PBEsol predicts that Ba₂CoAuN (P4/mmm) (at 1.5 GPa) (remark: without LO-TO splitting) has a top zone-centre optical mode of 828 1/cm.